DFT results

formula & symmetry & system & functional & remark & result \\
\hline
Ti2NbCN2 & I4mm & - & r2SCAN meta-GGA & - & density of states N(E) averaged over approximately E$_{F}$ ± 0.4 eV 0.339 states/eV per atom \\
CuHg$_{2}$BS$_{4}$ & I-4, No. 82 & - & r2SCAN+rVV10 & - & formation energy per atom -0.4 eV/atom \\
iridium palladium arsenide (IrPd$_{3}$As$_{8}$) & R-3, No. 148 & - & r2SCAN meta-GGA & - & density of states N(E) averaged over approximately E$_{F}$ ± 0.4 eV 0.308 states/eV per atom \\
MgIrRhAl & F-43m & (110) surface, 4.3 Å film & HSE06 hybrid DFT & doubtful: it includes the strain energy of another functional's geometry & surface energy per unit area 2.1 J/m² \\
Au-Ag-Al compound Au$_{12}$Ag$_{3}$Al & P4/mmm, No. 123 & mercury substitutional on gold (site 2 of 5), substitution level 1/24 & r2SCAN+D3(BJ) & - & density of states N(E) averaged over approximately E$_{F}$ ± 0.4 eV 0.277 states/eV per atom \\
cobalt rhodium antimonide (Co$_{3}$RhSb$_{8}$) & P1, No. 1 & - & PET-OMat-S (machine-learned potential) & - & formation energy per atom -0.2 eV/atom \\
cesium lead bromide (CsPbBr$_{3}$) & Cmcm, No. 63 & - & r2SCAN meta-GGA & - & Debye temperature Θ$_{D}$ from the average sound velocity 118.5 K \\
La5P4S & I4/mmm & (110) surface, 11.9 Å film & r2SCAN-L & doubtful: it includes the strain energy of another functional's geometry & surface energy per unit area 0.7 J/m² \\